LiSiBO4 (I-4) by r2SCAN -> stabilisation energy of the self-trapped hole relative to the delocalised hole 1.11 eV, self-trapped hole level depth 2.72 eV
Zr3B2N2 (P6_3/mmc) by r2SCAN -> B_0 252 GPa